Simulation summary

Within r2SCAN+rVV10, a surface Co atom (bonded to 9 Co, and to N of the adsorbate; 0.4 Å above the adsorbate-free surface's top heavy atom) beside intact adsorbed SiMe3(NMe2) on bare Co(0001) (coverage 1.19 per nm²) is found to have a length of the shortest cobalt–cobalt bond of 2.49 Å, a longest Co–Co bond length of 2.64 Å and a Co(surface)-N(adsorbate) bond distance of 2.24 Å.